Simulation summary

Calculations on SrMg2Sb2O8 in R-3 (+2.25% biaxial strain in the (0001) plane) with PET-MAD-S 1.6 (machine-learned potential) yield an energy difference ΔE with respect to the unstrained lattice of 8.124 meV atom⁻¹ and a half-trace of the in-plane stress tensor (compression negative) of 4.183 GPa.

With PET-MAD-S 1.6 (machine-learned potential), we obtain for BaAgN in C2/c, No. 15 (ε_[010] = +2.4%, uniaxial) an energy difference ΔE with respect to the unstrained lattice of 2.285 meV atom⁻¹ and a uniaxial tensile stress (negative in compression) of 1.370 GPa.

Calculations on L12 Pt3Ag (ε_[110] = -1%, uniaxial) with EAM (force field) yield an energy difference ΔE with respect to the unstrained lattice of 0.953 meV atom⁻¹ and a uniaxial tensile stress (negative in compression) of -2.064 GPa.

With DFT (PBEsol), we obtain for ordered Ba0.5Sr0.5Bi2O6 in C2/m, No. 12 (biaxial ε∥ = -0.8%, (001) plane) an energy difference ΔE with respect to the unstrained lattice of 0.782 meV atom⁻¹ and a half-trace of the in-plane stress tensor (compression negative) of -0.755 GPa.

Calculations on ordered Hf0.75Zr0.25PdGe in Pm, No. 6 (+1% biaxial strain parallel to (001), zero out-of-plane strain) with PBE0 yield an energy difference ΔE with respect to the unstrained lattice of 3.876 meV atom⁻¹ and a half-trace of the in-plane stress tensor (compression negative) of 3.594 GPa.

Calculations on C6H4F8N2O6 in P-1, No. 2 (ε_[100] = -0.5%, uniaxial) with rVV10 yield an energy difference ΔE with respect to the unstrained lattice of 0.001 meV atom⁻¹ and a uniaxial tensile stress (negative in compression) of -0.131 GPa.

Calculations on Ga6AlAs6Sb in R3m, No. 160 (biaxial ε∥ = +1.5%, (11-20) plane) with PET-OMat-S+D3(BJ) (machine-learned potential) yield an energy difference ΔE with respect to the unstrained lattice of 4.474 meV atom⁻¹ and a half-trace of the in-plane stress tensor (compression negative) of 1.974 GPa.

Calculations on D019 Fe3Ga in P63/mmc (-2% uniaxial strain along [0001]) with CHGNet 0.3.0 (machine-learned potential) yield an energy difference ΔE with respect to the unstrained lattice of 1.856 meV atom⁻¹ and a uniaxial tensile stress (negative in compression) of -2.444 GPa.

With GFN1-xTB (tight binding), we obtain for 1T-PtS2 in P-3m1 (+1.12% shear strain between [1-100] and [0001]) (remark: doubtful: it relaxed to a cell whose proportions differ from the given one's by over 8%) an energy difference ΔE with respect to the unstrained lattice of -50.81 meV atom⁻¹ and a τ of 1.153 GPa.

Calculations on BaZn2As2 in P-3m1, No. 164 (biaxial ε∥ = +1%, (0001) plane) with PET-OMAD-S (machine-learned potential) yield an energy difference ΔE with respect to the unstrained lattice of 1.484 meV atom⁻¹ and a half-trace of the in-plane stress tensor (compression negative) of 1.000 GPa.

Calculations on BaSrRhH5 in Imm2, No. 44 (ε_[100] = +2.4%, uniaxial) with hybrid DFT (HSE06) yield an energy difference ΔE with respect to the unstrained lattice of 1.105 meV atom⁻¹ and a uniaxial tensile stress (negative in compression) of 1.118 GPa.

With PET-OMat-S (machine-learned potential), we obtain for CsLaS2 in R-3m (+1.6% biaxial strain in the (11-20) plane) an energy difference ΔE with respect to the unstrained lattice of 3.774 meV atom⁻¹ and a half-trace of the in-plane stress tensor (compression negative) of 1.107 GPa.

With PET-OMat-S (machine-learned potential), we obtain for Cr3WTi2C6 in C2/m (-1.5% uniaxial strain along [010]) an energy difference ΔE with respect to the unstrained lattice of 2.577 meV atom⁻¹ and a uniaxial tensile stress (negative in compression) of -5.898 GPa.

Calculations on Ba2PbZr3O9 in C2, No. 5 (biaxial ε∥ = +2.4%, (100) plane) with PET-OMat-S+D3(BJ) (machine-learned potential) yield an energy difference ΔE with respect to the unstrained lattice of 13.15 meV atom⁻¹ and a half-trace of the in-plane stress tensor (compression negative) of 5.610 GPa.

With DFT (r2SCAN), we obtain for Bi2TeO6 in Cmce, No. 64 (uniaxial ε_[010] = +2%, ε⊥ = 0) an energy difference ΔE with respect to the unstrained lattice of 1.927 meV atom⁻¹ and a uniaxial tensile stress (negative in compression) of 2.847 GPa.

Calculations on NaGaCr2O8 in C2/m, No. 12 (+3.6% biaxial strain parallel to (100), zero out-of-plane strain) with PET-MAD-S 1.6+D3(BJ) (machine-learned potential) yield an energy difference ΔE with respect to the unstrained lattice of 13.69 meV atom⁻¹ and a half-trace of the in-plane stress tensor (compression negative) of 4.284 GPa.

With r2SCAN+D3(BJ), we obtain for Hf2Sn3Se10 in C2/m, No. 12 (+1.5% biaxial strain parallel to (001), zero out-of-plane strain) an energy difference ΔE with respect to the unstrained lattice of 3.002 meV atom⁻¹ and a half-trace of the in-plane stress tensor (compression negative) of 1.258 GPa.

With DFT (PBEsol), we obtain for URe2 in P63/mmc (+2% uniaxial strain along [0001]) (remark: doubtful) an energy difference ΔE with respect to the unstrained lattice of 3.779 meV atom⁻¹.

Calculations on TaNbO5 in Pm (+1.6% biaxial strain in the (001) plane) with DFT-LDA yield an energy difference ΔE with respect to the unstrained lattice of 10.37 meV atom⁻¹ and a half-trace of the in-plane stress tensor (compression negative) of 7.696 GPa.

With optPBE-vdW, we obtain for ordered Hf0.5Ti0.5SnS4 in C2/m, No. 12 (biaxial ε∥ = +1.2%, (001) plane) an energy difference ΔE with respect to the unstrained lattice of 1.718 meV atom⁻¹ and a half-trace of the in-plane stress tensor (compression negative) of 1.080 GPa.

With DFT (r2SCAN), we obtain for Pb4CdTe5 in I4/mmm (+2% biaxial strain in the (001) plane) an energy difference ΔE with respect to the unstrained lattice of 8.238 meV atom⁻¹ and a half-trace of the in-plane stress tensor (compression negative) of 1.901 GPa.

With PET-OMat-S+D3(BJ) (machine-learned potential), we obtain for CuHg2InS4 in Cm (-3.6% biaxial strain in the (100) plane) an energy difference ΔE with respect to the unstrained lattice of 18.28 meV atom⁻¹ and a half-trace of the in-plane stress tensor (compression negative) of -3.554 GPa.

With EAM (force field), we obtain for TaTi in P4/nmm, No. 129 (biaxial ε∥ = +3%, (100) plane) an energy difference ΔE with respect to the unstrained lattice of 12.18 meV atom⁻¹ and a half-trace of the in-plane stress tensor (compression negative) of 3.687 GPa.

With GFN1-xTB (tight binding), we obtain for ordered Ga0.5Al0.5P0.5As0.5 in Pmm2, No. 25 (biaxial ε∥ = +1.5%, (100) plane) an energy difference ΔE with respect to the unstrained lattice of 3.956 meV atom⁻¹ and a half-trace of the in-plane stress tensor (compression negative) of 1.860 GPa.